- BiTeS (space group C2/m), (001) surface, 11.3 Å film: DFT (r2SCAN) valence band maximum below the vacuum level 4.48 eV
- ScGeBiTe4 (space group R3m, #160), nanosheet, 1 layer: r2SCAN+rVV10 (remark: doubtful) valence band maximum below the vacuum level 6.02 eV
- ScSbO4(001) surface (space group P2_1/c, #14), 13.2 Å film: hybrid DFT (HSE06) valence band maximum below the vacuum level 7.91 eV
- MgBa2As2(100) surface (space group Cmc2_1, #36), 4.5 Å film: hybrid DFT (HSE06) valence band maximum below the vacuum level 2.79 eV
- Hf4ZrSe10 (space group C2/m), sheet, 1 layer: rev-vdW-DF2 valence band maximum below the vacuum level 5.69 eV
- SnPb2Se3(100) surface (space group Cmmm, #65), 9.1 Å film: optB86b-vdW valence band maximum below the vacuum level 4.31 eV
- Zr2SSe3 (space group Pmn21), sheet, 2 layers: mBEEF (remark: doubtful) valence band maximum below the vacuum level 6.23 eV
- AgYCaS3(100) surface (space group P2_1/m, #11), 21.9 Å film: HISS valence band maximum below the vacuum level 6.38 eV
- Te2As2Se (space group R-3m), sheet, 3 layers: rVV10 valence band maximum below the vacuum level 5.01 eV
- SnTeS4 (space group Pmn2_1, #31), nanosheet, 4 layers: rVV10 (remark: doubtful) valence band maximum below the vacuum level 6.14 eV
- Sc2S2BrI (space group Pmm2), sheet, 1 layer: HSEsol (remark: doubtful) valence band maximum below the vacuum level 6.85 eV
- InSb2S4F, As on the Sb site (As_Sb) (5-fold site) in a sheet, 1 in 8: DFT (PBEsol) (remark: doubtful) valence band maximum below the vacuum level 5.94 eV
- Rb2RuCl4Br2 (space group I4/mmm), (100) surface, 10.7 Å film: DFT (r2SCAN) valence band maximum below the vacuum level 6.06 eV
- CdBe2Se3(010) surface (space group Fdd2, #43), 17.4 Å film: HSEsol valence band maximum below the vacuum level 6.26 eV
- Bi2Sb2TeSe5, nanosheet: DFT (PBEsol) valence band maximum below the vacuum level 5.57 eV
- Si2Te2I (space group P-1), sheet, 1 layer: r2SCAN+D3(BJ) valence band maximum below the vacuum level 5.08 eV